{"formula": "Tm3Ni6Si2", "sg": "Im-3m", "xc": "r²SCAN", "bulk modulus [GPa]": 137}